La3Ge3Si2 [Cmcm, no. 63] was studied in r2SCAN, where its resistivity times mean free path along worst axis equals 45.4 ×10⁻¹⁶ Ω m².
Within r2SCAN, TaNiP8 [P-31c, no. 163] is found to have a resistivity times mean free path along worst axis of 25.0 ×10⁻¹⁶ Ω m².
Within r2SCAN, SrCaMg2Ag4 [R-3m, no. 166] is found to have a resistivity times mean free path along worst axis of 21.0 ×10⁻¹⁶ Ω m².
Within r2SCAN, Sr2MnPd4Ge3 [P-4m2] is found to have a resistivity times mean free path along worst axis of 62.7 ×10⁻¹⁶ Ω m².
Within r2SCAN, Ti4AuAlC2 [P-6m2, no. 187] is found to have a resistivity times mean free path along worst axis of 24.3 ×10⁻¹⁶ Ω m² and a spin polarisation of current of 6 %.
Within r2SCAN, CaPt2B2C [I4/mmm, no. 139] is found to have a resistivity times mean free path along worst axis of 30.0 ×10⁻¹⁶ Ω m².
Within r2SCAN, Y5NiRu4 [P4/mmm, no. 123] is found to have a resistivity times mean free path along worst axis of 13.1 ×10⁻¹⁶ Ω m².
NiTi6N4 [Cmcm] was studied in r2SCAN, where its resistivity times mean free path along worst axis equals 25.4 ×10⁻¹⁶ Ω m².
CoRu4Al5 [P4/mmm, no. 123] was studied in r2SCAN, where its resistivity times mean free path along worst axis equals 13.5 ×10⁻¹⁶ Ω m².
Within r²SCAN+rVV10, AsTe2 [Pnma, no. 62] is found to have a resistivity times mean free path along worst axis of 591 ×10⁻¹⁶ Ω m².
Nb2IrPd2 [Immm] was studied in r2SCAN, where its resistivity times mean free path along worst axis equals 21.8 ×10⁻¹⁶ Ω m².
Within r²SCAN+rVV10, SrPtAuBi2 [P21/m] is found to have a resistivity times mean free path along worst axis of 51.6 ×10⁻¹⁶ Ω m².
Ba2PdPt4As3 [P-4m2, no. 115] was studied in r2SCAN, where its resistivity times mean free path along worst axis equals 30.9 ×10⁻¹⁶ Ω m².
BaPdZn2Ga [Imm2, no. 44] was studied in r2SCAN, where its resistivity times mean free path along worst axis equals 23.1 ×10⁻¹⁶ Ω m².
Within r2SCAN, Ca2Ag4ZnGa3 [P-4m2] is found to have a resistivity times mean free path along worst axis of 14.4 ×10⁻¹⁶ Ω m².
Within r2SCAN, Zr4AuInC2 [P-6m2, no. 187] is found to have a resistivity times mean free path along worst axis of 64.2 ×10⁻¹⁶ Ω m² and a spin polarisation of current of 5 %.
PdCu4Au [P21/m] was studied in r2SCAN, where its resistivity times mean free path along worst axis equals 11.4 ×10⁻¹⁶ Ω m².
Within r2SCAN, Ni9Si4B2 [I-42m, no. 121] is found to have a resistivity times mean free path along worst axis of 37.3 ×10⁻¹⁶ Ω m².
Within r2SCAN, ScCr6P4 [P-6m2, no. 187] is found to have a resistivity times mean free path along worst axis of 60.2 ×10⁻¹⁶ Ω m².
Within r2SCAN, Rh3CuGa4 [I4/mmm, no. 139] is found to have a resistivity times mean free path along worst axis of 25.5 ×10⁻¹⁶ Ω m².
Ti8VSn2 [Immm, no. 71] was studied in r2SCAN, where its resistivity times mean free path along worst axis equals 56.0 ×10⁻¹⁶ Ω m².
Within r2SCAN, Hf5Co4Zn [P4/mmm] is found to have a resistivity times mean free path along worst axis of 182 ×10⁻¹⁶ Ω m².
La6Ge2PSe3 [C2/m] was studied in r²SCAN+rVV10, where its resistivity times mean free path along worst axis equals 48.9 ×10⁻¹⁶ Ω m².
Ta3MnFe8 [R3m] was studied in r2SCAN, where its resistivity times mean free path along worst axis equals 19.6 ×10⁻¹⁶ Ω m² and its spin polarisation of current equals 3 %.